DFT results

We ran r2SCAN+rVV10 on the etch step (*NH)(*O)Si(OH)2 + H2O(g) + H2O(g) → (*NH)Si(OH)3 + *OH + H2O(g) (H2O breaking the Si-O back bond, with a second H2O as the proton's relay; once the site has reacted with 1 H2O) on NH₂/OH/NH-terminated a-Si₂N₂O (1.7, 3.4 and 3.4 groups/nm², respectively) (at the silicon atom originally bound to oxygen at 1.62, 1.63 and 1.66 Å and to nitrogen at 1.71 Å, with the 1.66 Å bond being cleaved, 1.18 nm² slab model) (remark: its edge-sharing tetrahedra may be unusually reactive; one patch of a glass that a learned potential made; one site of one small amorphous model; the surface is metastable, as it has a lower form) and found that its ZPVE term in ΔEr (sep. reactants → sep. products) is 0.07 eV. We ran r2SCAN+rVV10 on the etch step *TiBr3 + HBr(g) → *TiBr3-Br + H (on 1 O), where Br is shared with Ti (HBr splitting its H-Br bond; once the site has reacted with 3 HBr) on clean anatase TiO₂ (001) slab (surface area of 1.28 nm² per cell) (remark: other bonds change too; the product isn't quite the equation's; the surface is metastable, as it has a lower form) and found that its ZPVE correction to ΔE_rxn (product relative to separated reactants) is 0.16 eV. We ran r2SCAN+rVV10 on the etch step (*Si)2(*SiH)SiH + OH(g) → (*Si)2(*SiH)Si• + H2O(g) (OH• taking H) on Si(100)-(2×1), with one H on each dimer atom (1.18 nm² cell) and found that its ZPVE term in ΔEr (sep. reactants → sep. products) is 0.13 eV. When the reaction La-O + CH3OH → La-OCH3 + H-O of one molecule with one La-O bond in amorphous-phase LaAlO₃ (one 2.45 Å bond, chosen for its low-lying saddle point, between the attacked La (bonded to 7 O) and the leaving O (bonded to 1 Al and 2 La, at 96° and 122° to the bond)) is calculated with r2SCAN+rVV10 (remark: a learned potential made the glass; other bonds change too; the molecule falls apart with no barrier; the attacked bond doesn't fully break; includes a lasting rearrangement of the glass), the ΔZPE of reaction (vs. free molecule + bare glass) is 0.07 eV. When the etch step H(g) → H (on the site's neighbour Ge), with the surface's Ge-Ge parted (the first reaction of H• near the Ge-Ge back bond of (*Ge)3GeH) on Ge(111), with one H on each top Ge atom (1.25 nm² cell) is calculated with r2SCAN+rVV10, the ZPE correction to ΔE_rxn (product relative to separated reactants) is 0.19 eV. When the etch step F2(g) → F (on 1 O and 1 Zr) + F (on 1 Zr), with the surface's Zr-O parted (F2 breaking its F-F bond) on adsorbate-free monoclinic ZrO₂(1̄11) (simulation cell of 1.33 nm²) is calculated with r2SCAN+rVV10, the ZPE correction to ΔE_rxn (product relative to separated reactants) is 0.04 eV. When the reaction Hf-O + H2S → Hf-SH + H-O of one molecule with one Hf-O bond in amorphous-phase HfO₂ (single typical site: bond length 2.48 Å, Hf under attack with 7 O neighbors, departing O with 3 Hf neighbors and angles to the bond of 96° and 138°) is calculated with r2SCAN+rVV10 (remark: a learned potential made the glass; other bonds change too; the molecule falls apart with no barrier; the attacked bond doesn't fully break; includes a lasting rearrangement of the glass), the ΔZPE of reaction (vs. free molecule + bare glass) is 0.21 eV. We ran r2SCAN+rVV10 on the etch step *Ru + *OH + HBr(g) → *Ru-Br + H2O(g) (HBr turning OH into H2O; once the site has reacted with 1 HBr) on RuO₂ (110) surface, no adsorbates (surface area of 1.18 nm² per cell) (remark: r2SCAN+rVV10's magnetism here may be an artefact) and found that its zero-point correction to ΔEr, non-interacting reactants to non-interacting products is 0.04 eV. When the reaction N-GaMe2* + NH3 + NH3 → N-GaMe(NH2)* + CH4 + NH3 (co-reactant's ligand exchange; following N-H* + GaMe3 → N-GaMe2* + CH4; the grafted Ga is bonded to one N and one NH2 of the surface) on β-Si₃N₄(0001) with NH₂ at 6.0 × 10¹⁴ cm⁻² and NH at 6.0 × 10¹⁴ cm⁻² (in-plane supercell area of 1.50 nm²) is calculated with r2SCAN+rVV10 (remark: other bonds change too), the reaction zero-point energy change ΔZPE (infinitely separated reactants to infinitely separated products) is -0.04 eV. When the etch step (*Ge)GeCl3 + *Si-Cl → *Ge-*Si + GeCl4(g), where the two that stay were already bonded before the step (GeCl4 leaving, with a neighbour's Cl; once the site has reacted with 2 HCl) on dimerized Si₀.₅Ge₀.₅(100)-(2×1) with all dimer atoms singly capped by chlorine (initial-state bond distances at the Ge site: 2.15, 2.15 and 2.16 Å to Cl, 2.49 Å to another Ge, with the 2.49 Å bond breaking, surface cell of 1.22 nm²) is calculated with r2SCAN+rVV10 (remark: includes the strain of a crowded layer; may include the relief of strain in an etched pit; one random arrangement of the alloy), the zero point correction to the reaction energy (separated products) is -0.05 eV. We ran r2SCAN+rVV10 on the ligand transfer Cl* + Hhfac → hfac* + HCl, which hands hfac to a top Ga atom (originally bonded to 3 N and 2 Cl) on GaN(0001) with 0.75 ML Cl (relative to top-layer Ga) (surface area of 1.05 nm² per cell) (remark: other bonds change too; the polar slab has an unscreened field) and found that its zero-point correction to ΔEr, non-interacting reactants to non-interacting products is -0.16 eV. When the reaction OH* + AcOH → OAc* + H2O (surface group's replacement) on wurtzite ZnO(0001) with a bridging hydroxyl coverage of 5.6 OH/nm² (A = 1.08 nm² per surface cell) is calculated with r2SCAN+rVV10 (remark: the polar slab has an unscreened field; the product isn't quite the equation's), the change in the reaction energy on including ZPE, for separated reactants going to separated products is -0.06 eV. We ran r2SCAN+rVV10 on the reaction O-H* + SiH2Cl2 → O-SiH2Cl* + HCl (first ligand exchange) on hydroxylated In₂O₃(111) (bixbyite) with 3.4 μ-OH per nm² (in-plane supercell area of 1.78 nm²) (remark: other bonds change too) and found that its reaction zero-point energy change ΔZPE (infinitely separated reactants to infinitely separated products) is -0.08 eV. When the reaction Na-O + H2 → Na-H + H-O of one molecule with one Na-O bond in amorphous Na2Si2O5 (at one 2.24 Å bond picked as typical, with the attacked Na bonded to 5 O, and the leaving O to 1 Si and 3 Na at angles of 86°, 116° and 120° to the bond) is calculated with r2SCAN+rVV10 (remark: a learned potential made the glass; other bonds change too; the attacked bond doesn't fully break; includes a lasting rearrangement of the glass), the ΔZPE of reaction (vs. free molecule + bare glass) is 0.17 eV. We ran r2SCAN+rVV10 on the reaction C2H2(g) → C2H2* (addition to dangling bonds; one C atom bonds to each site) at two top atoms that face each other across a trough (bare Si and bare C) on otherwise hydrogen-covered 4H-SiC(112̄0) (A = 1.07 nm² per surface cell) and found that its ZPE(product) − ZPE(separated reactants) is 0.20 eV. When the reaction H2 → H* + H* (dissociative adsorption) on monolayer MoS2, with one top S in 16 missing (1.40 nm² cell) is calculated with r2SCAN+rVV10 (remark: a much lower form of the product may exist; a structure isn't fully relaxed), the ZPVE correction to the reaction energy from separated reactants to the product is 0.10 eV.